Simulation summary

gas-phase ion-pair formation e⁻ + ZrCp(OH)2 → ZrCp(OH)⁺ + OH⁻ + e⁻ | ωB97M-V//ωB97X-D3(BJ) (remark: not checked against measurements) | reaction threshold energy from thermochemistry at 0 K: 9.44 eV